Calculated properties

Q: What does r2SCAN ΔSCF give for an In atom (neighbours O at 2.07, 2.14, 2.16 and 2.33 Å; H at 1.81 Å; nearest metal Zn at 3.30 Å; 1.81 Å from the defect) at an O vacancy holding two H (charge +2; as one H on metal and a hydroxyl; the missing O was bonded to 3 In; nearest metals In at 1.9 Å, In at 2.2 Å, In at 2.7 Å, In at 3.1 Å and In at 3.3 Å) in a-InZnO (In:Zn = 5:1) (remark: not checked against measurements; a learned potential made the glass; without the cell's charged background, about 0.2 eV higher per unit of positive charge)?
A: The core-level In 3d binding-energy shift (relative to its element's mean in the defect-free film) is 0.62 eV.

Q: What does PBEsol ΔSCF on r2SCAN geometries give for Zn on Ga's site next to a vacancy of As in CuAu-I ordered InGaAs2 (P-4m2) (In and Ga in alternate (001) planes (the real alloy is mostly random), charge +2, atom: In with 3 As at 2.57 to 2.58 Å, 3.1 Å from the defect) (remark: such values missed their lab check, which had only other elements; one k-point can split like atoms by about 0.3 eV; less sure, as charge may have moved towards the hole)?
A: The core-level In 3d binding-energy shift (relative to the perfect crystal) is 0.90 eV.

Task: estimate the HSE06 ΔSCF result for an In atom (bonded to 5 O at 2.04 to 2.32 Å; 3.2 Å from the defect's centre; 0.9 Å into the amorphous InGaZnO4 from the interface) at an O vacancy with added N (charge +4; spin moment 1 μB; 3.4 Å into the amorphous InGaZnO4 from the interface) in a stack of a-Al2O3 on a-InGaZnO4 (remark: atoms' shifts narrowly missed their lab check; one small model of the interface; the mean of any spin-split line; includes a wider rearrangement of the stack; an unsure alignment; atoms move off their sites; the defect has rebonded away from its first site).
Answer: core-level In 3d binding-energy shift (relative to the mean line inside the amorphous InGaZnO4 without the defect) 1.32 eV

Q: What does r2SCAN ΔSCF give for an In atom (with a share of the trapped electrons; neighbours O at 2.15, 2.16 and 2.35 Å; nearest metal Ga at 2.74 Å; 1.79 Å from the defect) at an O vacancy (charge 0; the missing O was bonded to 1 In and 2 Ga; nearest metals Ga at 1.8 Å, In at 1.8 Å, Ga at 2.8 Å, Ga at 3.3 Å and Zn at 3.3 Å) in a-In–Ga–Zn–O with cation ratio In:Ga:Zn = 1:3:2 (remark: not checked against measurements; a learned potential made the glass)?
A: The core-level In 3d binding-energy shift (relative to its element's mean in the defect-free film) is -0.25 eV.

Task: estimate the HSE06 ΔSCF on r2SCAN geometries result for a metal with a share of the trapped electrons at an O vacancy (charge 0) in amorphous In-Ga-Zn oxide (In:Ga:Zn = 3:1:1) (remark: not checked against measurements; a learned potential made the glass; some sites may ionize in a larger cell; some sites aren't minima in HSE06; some sites include a lasting rearrangement of the glass).
Answer: core-level In 3d binding-energy shift (relative to its element's mean in the defect-free film, mean over the 8 sites where it's bonded to 5 O) -0.42 eV

Q: What does LAK ΔSCF on r2SCAN geometries give for an In atom (neighbours O at 2.10, 2.12, 2.20 and 2.22 Å; H at 1.83 Å; nearest metal In at 3.04 Å; 1.83 Å from the defect) at an O vacancy with one H 2.5 Å away (charge -1; as H on metal; the missing O was bonded to 3 In and 1 Zn; the metals nearest to the vacant site are In at 1.6 Å, In at 1.8 Å, Zn at 2.7 Å, In at 2.7 Å and In at 3.3 Å) in a-In–Ga–Zn–O with cation ratio In:Ga:Zn = 5:1:3 (remark: not checked against measurements; a learned potential made the glass; metals trap two of the electrons, and in HSE06 such forms are almost never as stable as charge +1; without the cell's charged background, about 0.2 eV higher per unit of positive charge)?
A: The core-level In 3d binding-energy shift (relative to its element's mean in the defect-free film) is -0.39 eV.

Task: estimate the HSE06 ΔSCF on r2SCAN geometries result for an In atom (neighbours O at 2.13, 2.14, 2.19, 2.23 and 2.29 Å; H at 1.95 Å; nearest metal Zn at 3.12 Å; 1.94 Å from the defect) at an O vacancy holding two H (charge 0; as two H on metals; the missing O was bonded to 3 In; nearest metals In at 1.9 Å, In at 2.3 Å, In at 2.4 Å, Zn at 3.2 Å and Zn at 3.3 Å) in amorphous In-Zn oxide (In:Zn = 1:1) (remark: not checked against measurements; a learned potential made the glass; includes a lasting rearrangement of the glass).
Answer: core-level In 3d binding-energy shift (relative to its element's mean in the defect-free film) -0.12 eV

Task: estimate the r2SCAN ΔSCF result for the Mo_In–V_In pair in bixbyite indium oxide (charge 0, on the In site with 6 O at 2.18 Å and the In site with 6 O at 2.13 to 2.23 Å, atom: In with 6 O at 2.09 to 2.62 Å, 3.4 Å from the defect) (remark: such values missed their lab check, which had only other elements).
Answer: core-level In 3d binding-energy shift (relative to the same site in the perfect crystal) 0.03 eV, core-level In 3d binding-energy shift (relative to the mean over In's sites in the perfect crystal) 0.04 eV, initial-state part of the In 3d shift (relative to the same site in the perfect crystal) 0.07 eV and final-state (screening) part of the In 3d shift (relative to the same site in the perfect crystal) -0.04 eV

Q: What does LAK ΔSCF on r2SCAN geometries give for an In atom (with a share of the trapped electrons; neighbours O at 2.25, 2.26, 2.26 and 2.36 Å; nearest metal Zn at 3.04 Å; 1.9 Å from the defect) at an O vacancy with one H 2.6 Å away (charge -1; as H on metal; the missing O was bonded to 3 In; the metals nearest to the vacant site are In at 1.9 Å, In at 2.2 Å, In at 2.3 Å, In at 2.9 Å and Zn at 3.2 Å) in a-In–Ga–Zn–O with cation ratio In:Ga:Zn = 10:1:1 (remark: not checked against measurements; a learned potential made the glass; it may ionize in a larger cell; metals trap two of the electrons, and in HSE06 such forms are almost never as stable as charge +1; without the cell's charged background, about 0.2 eV higher per unit of positive charge)?
A: The core-level In 3d binding-energy shift (relative to its element's mean in the defect-free film) is -0.11 eV.

Q: What does PBEsol ΔSCF on HSE06 geometries give for an In atom (bonded to 5 O at 2.08 to 2.24 Å; 2.5 Å from the defect's centre; 7.0 Å into the amorphous In3GaZn2O8 from the other interface) at an O vacancy with added 2 H (charge +4; 6.8 Å into the amorphous In3GaZn2O8 from the interface) in a stack of a-Al2O3 on a-In3GaZn2O8 (remark: atoms' shifts narrowly missed their lab check; one small model of the interface; includes a wider rearrangement of the stack; an unsure alignment; the passivant doesn't stay bonded at the defect; the defect has rebonded away from its first site)?
A: The core-level In 3d binding-energy shift (relative to the same atom without the defect) is 1.16 eV, the initial-state part of the In 3d shift (relative to the same atom without the defect) is 1.19 eV and the final-state (screening) part of the In 3d shift (relative to the same atom without the defect) is -0.03 eV.

Q: What does r2SCAN ΔSCF give for an In atom (with a share of the trapped electrons; neighbours O at 2.17, 2.23, 2.32 and 2.55 Å; nearest metal In at 2.86 Å; 4.03 Å from the defect) at an O vacancy holding one H (charge -1; as H on metal; the missing O was bonded to 3 Ga; nearest metals Ga at 1.9 Å, Ga at 2.1 Å, Ga at 2.4 Å, Ga at 2.7 Å and Ga at 3.4 Å) in a-InGaO (In:Ga = 1:2) (remark: not checked against measurements; a learned potential made the glass; it may ionize in a larger cell; metals trap two of the electrons, and in HSE06 such forms are almost never as stable as charge +1; without the cell's charged background, about 0.2 eV higher per unit of positive charge)?
A: The core-level In 3d binding-energy shift (relative to its element's mean in the defect-free film) is -0.54 eV.

Task: estimate the LAK ΔSCF on r2SCAN geometries result for an In atom (neighbours O at 2.08, 2.14, 2.19, 2.22, 2.22 and 2.23 Å; nearest metal In at 3.15 Å; 2.58 Å from the defect) at interstitial H (charge +1; as a hydroxyl; nearest metals In at 2.6 Å, In at 2.6 Å, In at 2.6 Å, In at 2.8 Å and In at 3.2 Å) in a-InGaO (In:Ga = 3:1) (remark: not checked against measurements; a learned potential made the glass; includes a lasting rearrangement of the glass; without the cell's charged background, about 0.2 eV higher per unit of positive charge).
Answer: core-level In 3d binding-energy shift (relative to its element's mean in the defect-free film) -0.25 eV

Task: estimate the LAK ΔSCF on r2SCAN geometries result for an In atom (with a share of the trapped electrons; neighbours O at 2.12, 2.16, 2.29 and 2.34 Å; nearest metal In at 3.02 Å; 2.07 Å from the defect) at an O vacancy holding one H (charge -1; as H on metal; the missing O was bonded to 2 In and 1 Ga; nearest metals In at 2.0 Å, In at 2.1 Å, Ga at 2.1 Å, Zn at 2.7 Å and Zn at 3.2 Å) in amorphous In-Ga-Zn oxide (In:Ga:Zn = 2:1:1) (remark: not checked against measurements; a learned potential made the glass; it may ionize in a larger cell; metals trap two of the electrons, and in HSE06 such forms are almost never as stable as charge +1; without the cell's charged background, about 0.2 eV higher per unit of positive charge).
Answer: core-level In 3d binding-energy shift (relative to its element's mean in the defect-free film) -0.83 eV

Task: estimate the LAK ΔSCF on r2SCAN geometries result for an In atom (with a share of the trapped electrons; neighbours O at 2.13, 2.16, 2.16, 2.22 and 2.25 Å; nearest metal Zn at 2.88 Å; 2.53 Å from the defect) at interstitial H (charge -1; as a hydroxyl; nearest metals Zn at 2.4 Å, In at 2.5 Å, Zn at 2.6 Å, In at 2.7 Å and Zn at 2.7 Å) in a-InZnO (In:Zn = 1:2) (remark: not checked against measurements; a learned potential made the glass; it may ionize in a larger cell; metals trap two of the electrons, and in HSE06 such forms are almost never as stable as charge +1; without the cell's charged background, about 0.2 eV higher per unit of positive charge).
Answer: core-level In 3d binding-energy shift (relative to its element's mean in the defect-free film) -0.29 eV

Task: estimate the HSE06 ΔSCF result for an In atom (bonded to 5 O at 2.04 to 2.32 Å; 3.1 Å from the defect's centre; 0.5 Å into the amorphous InGaZn4O7 from the interface) at an O vacancy (charge +2; 2.0 Å into the amorphous InGaZn4O7 from the interface) in a stack of a-HfO2 on a-InGaZn4O7 (remark: atoms' shifts narrowly missed their lab check; one small model of the interface; includes a wider rearrangement of the stack; atoms move off their sites).
Answer: core-level In 3d binding-energy shift (relative to the mean line inside the amorphous InGaZn4O7 without the defect) 0.58 eV

Task: estimate the HSE06 ΔSCF on r2SCAN geometries result for an In atom (with a share of the trapped electrons; neighbours O at 2.15, 2.20, 2.33 and 2.34 Å; nearest metal Ga at 2.62 Å; 2.82 Å from the defect) at interstitial H (charge -1; as a hydroxyl; nearest metals Ga at 2.3 Å, Ga at 2.7 Å, Ga at 2.7 Å, Ga at 2.7 Å and In at 2.8 Å) in amorphous In-Ga oxide (In:Ga = 1:5) (remark: not checked against measurements; a learned potential made the glass; metals trap two of the electrons, and in HSE06 such forms are almost never as stable as charge +1; includes a lasting rearrangement of the glass; without the cell's charged background, about 0.2 eV higher per unit of positive charge).
Answer: core-level In 3d binding-energy shift (relative to its element's mean in the defect-free film) -0.31 eV